First-principles data

hybrid DFT (HSE06) predicts that the bismuth aluminum gallium oxide Bi2AlGaO6 [Cm, monoclinic] has a maximum phonon frequency at Γ (simulation cell) of 747.1 1/cm. vdW-DF2 gives the rubidium potassium palladium bromide RbKPdBr4 [Pmmm, orthorhombic] (at 6 gigapascals) a mean atomic volume of 29.1 Å³ per atom. DFT (r2SCAN) predicts that RbCsHCl [R3m, rhombohedral] ((0001) in-plane biaxial strain of -0.8%) has an energy relative to the unstrained structure of 0.259 meV per atom and a mean biaxial stress (tension positive) of -0.150 GPa. DFT (r2SCAN) gives Mg2TeS [Pm, monoclinic] a calculated band gap of 2.66 eV. SG4 gives Ga2Al3P5 [R3m] a formation energy per atom of -0.45 eV atom⁻¹. hybrid DFT (HSE06) gives LaIrAl6 [P4/mmm] a calculated band gap of 0.00 eV. MACE-MPA-0 (machine-learned potential) predicts that the Zr-Pt-Ga-Al compound Zr2Pt2GaAl [P-6m2, hexagonal] has a formation energy per atom of -0.97 eV atom⁻¹. PET-OMat-S (machine-learned potential) gives Cd6S3Se2Te [R3m, rhombohedral] a formation energy per atom of -0.59 eV atom⁻¹. SG4 predicts that Al2Ga2P3Sb [C2, monoclinic] has a formation energy per atom of -0.30 eV atom⁻¹. hybrid DFT (HSE06) gives the vanadium tantalum hafnium carbide VTa4HfC6 [P-3m1, trigonal] a calculated band gap of 0.00 eV. DFT (LDA) predicts that Al4AsP3 [P3m1, trigonal] has a hole eff. mass (directional harmonic avg.) of 0.366 m0, a Voigt–Reuss–Hill shear modulus of 45.94 GPa, an aggregate Young's modulus Y (VRH) of 116.7 GPa, a c11 of 152.7 GPa and a c12 of 57.62 GPa. DFT (PBEsol) gives Sc3S2 [R-3m] (+2.4% uniaxial strain along [0001]) a mean atomic volume of 19.0 Å³ per atom. DFT (r2SCAN) predicts that LiMgLaPd2 [I-4m2] (+1.6% uniaxial strain along [100]) has a mean atomic volume of 20.6 Å³ per atom. EV93 gives SnLi2GeSe2S2 [Fmm2, orthorhombic] a calculated band gap of 1.70 eV. DFT (PBEsol) gives SnLi2GeBr6 [R3, rhombohedral] a lowest ω_opt(Γ) (< 0 if imaginary) of 46.97 1/cm, an average ε∞ of 5.106 and a mean long-wavelength refractive index of 2.260. r2SCAN+SOC predicts that Hf2CSn MAX phase (shear strain of +2.25% between the [1-100] and [0001] directions) has a near-Fermi-level density of states (DOS, window half-width ≈ 0.2 eV) of 0.358 states/eV per atom.